Computed values

NiPdNa2H6 [P-3m1] by hybrid DFT (HSE06) → volume 10.9 Å³/atom
Si5GeSn4 [R3m], biaxial ε_∥ = +0.5%, (10-10) plane by GFN1-xTB (tight binding) → volume 26.6 Å³/atom
BiAuCs2 [Cmcm], biaxial ε_∥ = -1.5%, (001) plane by PET-OMat-S (machine-learned potential) → volume 45.9 Å³/atom
AlZnCo2Rh2Ti2 [Imma] by DFT (r2SCAN) → volume 12.9 Å³/atom